At the LDA level, Ru at the Σ13 (320)[001] symmetric tilt grain boundary in fcc Cu (substituting for Cu, 4.34 solute atoms per nm²) (remark: the functionals differ on the solute's moment) shows a μ(Ru solute) of 0.00 μB.